Computed values

We ran r2SCAN on the neutral point defect Rh(Co) in Y2RhCoC (P4/mmm, #123) (supercell of 30 atoms) and found that its mean radial shift ⟨Δr⟩ of the defect's first neighbours (negative if inward) is 0.128 Å and its largest atomic shift in the host crystal is 0.128 Å. When a neutral Mo vacancy in MoMnCo2 (P4/mmm) (32-atom cell) is calculated with r2SCAN (remark: doubtful), the mean radial shift ⟨Δr⟩ of the defect's first neighbours (negative if inward) is -0.058 Å and the largest atomic shift in the host crystal is 0.129 Å. We ran HSE06 on the neutral point defect V(O) (3-fold site) in BaNiSe2O8 (R-3, #148) (supercell of 36 atoms) and found that its mean radial shift ⟨Δr⟩ of the defect's first neighbours (negative if inward) is -0.212 Å and its largest atomic shift in the host crystal is 0.540 Å. We ran r2SCAN on a neutral Zn vacancy (site 6 of 7) in Zn7S6Te (R3m) (42-atom cell) and found that its mean radial shift ⟨Δr⟩ of the defect's first neighbours (negative if inward) is -0.084 Å and its largest atomic shift in the host crystal is 0.368 Å. When the neutral point defect In(Al) in In2GaAlP4 (Pc, #7) (supercell of 32 atoms) is calculated with r2SCAN, the mean radial shift ⟨Δr⟩ of the defect's first neighbours (negative if inward) is 0.140 Å and the largest atomic shift in the host crystal is 0.150 Å. We ran r2SCAN on the neutral point defect V(N) (next to 5 Sc and 1 Y) in YSc7N8 (Fm-3m, #225) (supercell of 32 atoms) and found that its mean radial shift ⟨Δr⟩ of the defect's first neighbours (negative if inward) is 0.067 Å and its largest atomic shift in the host crystal is 0.075 Å. We ran r2SCAN on the neutral point defect V(Sc) (next to 2 C, 1 P and 3 Se) in Sc6C2PSe3 (P-1, #2) (supercell of 36 atoms) and found that its mean radial shift ⟨Δr⟩ of the defect's first neighbours (negative if inward) is 0.098 Å and its largest atomic shift in the host crystal is 0.262 Å. We ran r2SCAN on the neutral point defect V(Al) (next to 8 Al, 2 Cu and 2 Ta) in TaMoCuAl8 (Cm, #8) (supercell of 33 atoms) and found that its mean radial shift ⟨Δr⟩ of the defect's first neighbours (negative if inward) is -0.035 Å and its largest atomic shift in the host crystal is 0.559 Å. We ran r2SCAN+rVV10 on the neutral point defect V(Se) (site 3 of 7) in W3MoSSe7 (Pm, #6) (supercell of 24 atoms) and found that its mean radial shift ⟨Δr⟩ of the defect's first neighbours (negative if inward) is -0.079 Å and its largest atomic shift in the host crystal is 0.098 Å. We ran r2SCAN on the neutral point defect V(C) in Ta2RhC (R-3m, #166) (supercell of 28 atoms) and found that its mean radial shift ⟨Δr⟩ of the defect's first neighbours (negative if inward) is 0.001 Å and its largest atomic shift in the host crystal is 0.035 Å. We ran r2SCAN on the neutral point defect V(In) (site 2 of 2) in CsYIn2Br6 (R3, #146) (supercell of 30 atoms) and found that its mean radial shift ⟨Δr⟩ of the defect's first neighbours (negative if inward) is 0.186 Å and its largest atomic shift in the host crystal is 2.409 Å. When the neutral point defect V(O) (6-fold site) in Sr2CrTaO6 (I4/m, #87) (supercell of 30 atoms) is calculated with r2SCAN (remark: not the ground state), the mean radial shift ⟨Δr⟩ of the defect's first neighbours (negative if inward) is -0.042 Å and the largest atomic shift in the host crystal is 0.111 Å. When the neutral point defect Fe(Si) in ZrFe10Si2 (C2/m, #12) (supercell of 26 atoms) is calculated with r2SCAN, the mean radial shift ⟨Δr⟩ of the defect's first neighbours (negative if inward) is 0.006 Å and the largest atomic shift in the host crystal is 0.023 Å. When the neutral point defect V(O) (next to 1 Co) in Sr4HfCoO8 (Cmmm, #65) (supercell of 28 atoms) is calculated with r2SCAN, the mean radial shift ⟨Δr⟩ of the defect's first neighbours (negative if inward) is 0.129 Å and the largest atomic shift in the host crystal is 0.258 Å. When a neutral Nb vacancy (site 1 of 2) in TaNb4C5 (R-3m) (40-atom cell) is calculated with r2SCAN, the mean radial shift ⟨Δr⟩ of the defect's first neighbours (negative if inward) is 0.042 Å and the largest atomic shift in the host crystal is 0.108 Å. We ran r2SCAN on a neutral Ca-on-Pt antisite in CaMg2Pt (Pnma) (32-atom cell) and found that its mean radial shift ⟨Δr⟩ of the defect's first neighbours (negative if inward) is 0.265 Å and its largest atomic shift in the host crystal is 0.450 Å. We ran r2SCAN on the neutral point defect V(Ti) in full-Heusler TiMn2Al (supercell of 32 atoms) (remark: doubtful) and found that its mean radial shift ⟨Δr⟩ of the defect's first neighbours (negative if inward) is -0.091 Å and its largest atomic shift in the host crystal is 0.091 Å. We ran PBEsol on the neutral point defect V(Yb) in YbNiSb half-Heusler (supercell of 24 atoms) and found that its mean radial shift ⟨Δr⟩ of the defect's first neighbours (negative if inward) is -0.144 Å and its largest atomic shift in the host crystal is 0.144 Å. When the neutral point defect V(Ge) (next to 1 Si and 3 Sn) in SnSiGe2 (P3m1, #156) (supercell of 32 atoms) is calculated with PBEsol, the mean radial shift ⟨Δr⟩ of the defect's first neighbours (negative if inward) is -0.487 Å and the largest atomic shift in the host crystal is 0.536 Å. We ran PBEsol on the neutral point defect V(Co) in CoNi2Zn (I4/mmm, #139) (supercell of 32 atoms) and found that its mean radial shift ⟨Δr⟩ of the defect's first neighbours (negative if inward) is -0.011 Å and its largest atomic shift in the host crystal is 0.085 Å. We ran r2SCAN on the neutral point defect Ca(Sr) (site 2 of 2) in Sr3Ca4Zn (P4/mmm, #123) (supercell of 32 atoms) and found that its mean radial shift ⟨Δr⟩ of the defect's first neighbours (negative if inward) is -0.037 Å and its largest atomic shift in the host crystal is 0.066 Å. When the neutral point defect V(Hf) in HfSbSe4 (C2/m, #12) (supercell of 36 atoms) is calculated with r2SCAN+D3(BJ), the mean radial shift ⟨Δr⟩ of the defect's first neighbours (negative if inward) is 0.052 Å and the largest atomic shift in the host crystal is 0.138 Å. We ran r2SCAN on the neutral point defect V(P) (next to 2 Al and 2 In) in In2Al3P5 (I-4m2, #119) (supercell of 30 atoms) and found that its mean radial shift ⟨Δr⟩ of the defect's first neighbours (negative if inward) is -0.202 Å and its largest atomic shift in the host crystal is 0.492 Å. When the neutral point defect V(O) in Ba3Nb4O12 (Im-3m, #229) (supercell of 38 atoms) is calculated with r2SCAN, the mean radial shift ⟨Δr⟩ of the defect's first neighbours (negative if inward) is 0.043 Å and the largest atomic shift in the host crystal is 0.045 Å. We ran PBEsol on the neutral point defect V(Ga) (next to 4 Al, 6 Ga and 2 Y) in YGa4Al (Pmma, #51) (supercell of 48 atoms) and found that its mean radial shift ⟨Δr⟩ of the defect's first neighbours (negative if inward) is -0.052 Å and its largest atomic shift in the host crystal is 1.151 Å. When a neutral N vacancy (next to 3 W and 3 Zr) in ZrNbW2N4 (P-6m2) (32-atom cell) is calculated with r2SCAN, the mean radial shift ⟨Δr⟩ of the defect's first neighbours (negative if inward) is -0.040 Å and the largest atomic shift in the host crystal is 0.113 Å. When the neutral point defect Nb(Pd) in Ta2Nb5Pd (I4/mmm, #139) (supercell of 32 atoms) is calculated with r2SCAN, the mean radial shift ⟨Δr⟩ of the defect's first neighbours (negative if inward) is -0.013 Å and the largest atomic shift in the host crystal is 0.013 Å. We ran r2SCAN on the neutral point defect V(Ag) (next to 4 Ag and 8 Al) in Ag4Al5 (C2/m, #12) (supercell of 27 atoms) and found that its mean radial shift ⟨Δr⟩ of the defect's first neighbours (negative if inward) is -0.045 Å and its largest atomic shift in the host crystal is 0.078 Å. We ran r2SCAN on a neutral Mg vacancy in MgSc5Pt4 (P4/mmm) (40-atom cell) and found that its mean radial shift ⟨Δr⟩ of the defect's first neighbours (negative if inward) is -0.036 Å and its largest atomic shift in the host crystal is 0.521 Å. We ran r2SCAN on the neutral point defect V(Fe) in TiFe4Zn (F-43m, #216) (supercell of 24 atoms) (remark: doubtful) and found that its mean radial shift ⟨Δr⟩ of the defect's first neighbours (negative if inward) is -0.140 Å and its largest atomic shift in the host crystal is 0.194 Å. When a neutral Ga vacancy (site 1 of 3) in Ga3AlN3P (Pm) (32-atom cell) is calculated with r2SCAN, the mean radial shift ⟨Δr⟩ of the defect's first neighbours (negative if inward) is 0.035 Å and the largest atomic shift in the host crystal is 0.490 Å. We ran PBEsol on the neutral point defect V(P) in Ga3PSb2 (P3m1, #156) (supercell of 24 atoms) and found that its mean radial shift ⟨Δr⟩ of the defect's first neighbours (negative if inward) is -0.525 Å and its largest atomic shift in the host crystal is 1.969 Å.